Simulation summary

According to GGA-PBE, tetragonal Co4 Hf4 Si7 (I4/mmm) (+2% biaxial strain in the (001) plane) has a strain normal to the (001) plane of -0.901 %.
At the r²SCAN level, orthorhombic Mn2 O9 Pb2 Si2 (C2221) shows a net moment of 0.53 μB per atom.
At the PET-OMat-S (machine-learned potential) level, tetragonal Nb2 O9 Pb3 Zr1 (P4/mmm) (-2% biaxial strain in the (001) plane) shows an energy relative to the unstrained cell of 12.51 meV/atom and a mean in-plane stress, positive in tension of -7.359 GPa.
In the lab, Co2P (Pnma) shows a = 5.67 Å (oP12, on the paper's own axes) and a density of 7.55 g/cm³ (X-ray). At the GGA-PBEsol level, orthorhombic dicobalt phosphide shows a lattice constant a of 5.411 Å, a lattice constant b of 3.469 Å, a lattice constant c of 6.532 Å, a density of 8.064 g/cm³, a mean distance to the nearest neighbour of 2.164 Å and a shortest distance from Co to its first shell of neighbours of 2.127 Å.